We ran HSE06+D3(BJ) on an interstitial H defect in the near-interface region of an amorphous SiO₂/monolayer MoS₂ stack (0.4 Å deep on the ML MoS₂ side of interface 1, +1 charge state bonded to 1 O, -1 charge state bonded to 1 H) (remark: one site in one model; a metastable level; includes a wider rearrangement of the stack; its depth differs with its charge; this method missed its lab check) and found that its CTL (+1/0) referenced to the VBM of single-layer MoS₂ is 1.82 eV, its trap depth ε(+1/0) below the monolayer MoS₂ CBM is 0.30 eV, its ε(+1/0) − E_VBM, a-SiO₂ is 4.52 eV and its CTL (+1/0) depth below the a-SiO₂ CBM is 2.95 eV.
When a V_S–H pair near the amorphous Al₂O₃/1L MoS₂ heterointerface (d = 1.5 Å from interface 1 into ML MoS₂) is calculated with HSE06+D3(BJ) (remark: one site in one model; one charge is only metastable; this method missed its lab check), the CTL (-1/-2) referenced to the VBM of single-layer MoS₂ is 2.43 eV.
We ran TASK on a near-interface Mo vacancy in the amorphous HfO₂/monolayer MoS₂ stack (in monolayer MoS₂, 3.1 Å from interface 2, coordinated by 6 S) (remark: one site in one model; not converged with the cell's size; a broken-symmetry spin state; the same calculation in HSE06 missed its lab check) and found that its CTL (+4/+3) referenced to the VBM of single-layer MoS₂ is 0.33 eV and its CTL (+3/+2) referenced to the VBM of single-layer MoS₂ is 0.46 eV.
We ran HSE06+D3(BJ) on an N vacancy with added H near the interface of h-BN on monolayer MoS₂ (1.8 Å into the h-BN from interface 1) (remark: one site in one model; includes a wider rearrangement of the stack; its depth differs with its charge; this method missed its lab check) and found that its CTL (+2/0) referenced to the VBM of single-layer MoS₂ is 0.89 eV.